Within HSE06, a 2D sheet of SSb₂SeTe (remark: doubtful: the cell's symmetry or starting geometry may have kept it from a lower structure) is found to have an ionization energy of 5.80 eV.

The (010) facet of Ba₂CI₂N₂ (C2/m, #12) (4.7 Å film) was studied in HSE06, where its electron affinity equals 1.76 eV.

CaSe₈Y₆ (Fm3̄m, #225) was studied in PBEsol, where its energy of formation equals -1.93 eV/atom.

Au₃PdZr₂ (P4mm, #99) was studied in AM05, where its density of states within about 0.4 eV of the Fermi level equals 0.432 states/eV per atom.

Cs substituting for K in KHO (P21/c) (1 in 24) was studied in r²SCAN+D3(BJ), where its substitution energy equals 0.39 eV.

La incorporated on the Ba sublattice (LaBa) in Ba₃NiO₄ (R3̄c, #167) (1 in 12) was studied in WC, where its net spin moment of the cell equals 7 μB and its largest spin moment on one atom equals 1.242 μB.

The (110) facet of zinc blende boron monoarsenide (11.8 Å film) was studied in r2SCAN, where its surface energy equals 1.61 J/m2.

Pb incorporated on the Sn sublattice (PbSn) in As₄GeSnZn₂ (I4̄, #82) (1 in 5) was studied in r²SCAN+rVV10, where its substitution energy equals 0.65 eV.